Computed values

When the Rh_i defect in baddeleyite-type HfO2 (charge 0, spin 1/2, about C1 symmetry, nucleus: O with 3 Hf at 2.10 to 2.14 Å and 1 Rh at 2.22 Å, 2.22 Å from the atom with the most spin) is calculated with DD-PBE0 on HSE06 geometries (remark: this charge is never the stable one; the sign means little, as η is near 1), the ¹⁷O quadrupole coupling constant is 2.48 MHz. When the (Al_Hf + Ti_Hf) complex in HfO4Zr [Pc] (polar orthorhombic phase, Hf and Zr in alternate (001) planes, charge -2, spin 1/2, about C1 symmetry, nucleus: O with 2 Zr at 2.09 to 2.22 Å, 1 Al at 2.10 Å and 1 Ti at 2.12 Å, 2.12 Å from the atom with the most spin) is calculated with hybrid DFT (HSE06) (remark: the sign means little, as η is near 1), the ¹⁷O quadrupole coupling constant is 0.79 MHz and the asymmetry parameter of the electric-field-gradient (EFG) tensor is 0.99. We ran r2SCAN on HSE06 geometries on the (Cl_O + Sr_Zr) complex in monoclinic O2Zr (charge -2, spin 1/2, on the O site with 3 Zr at a mean 2.09 Å, about C1 symmetry, nucleus: O with 4 Zr at 2.11 to 2.40 Å, 2.14 Å from the atom with the most spin) and found that its ¹⁷O quadrupole coupling constant is 0.61 MHz and its N↑ − N↓ in the atom's Voronoi cell is 0.063 electrons. When the (Mg_Al + Zn_Al) complex in corundum (Al2O3) (charge 0, spin 1, about C1 symmetry, nucleus: O with 3 Al at 1.87 to 2.00 Å and 1 Zn at 2.05 Å, 2.63 Å from the atom with the most spin) is calculated with hybrid DFT (HSE06) (remark: the sign means little, as η is near 1), the ¹⁷O quadrupole coupling constant is -2.98 MHz and the asymmetry parameter of the electric-field-gradient (EFG) tensor is 0.99.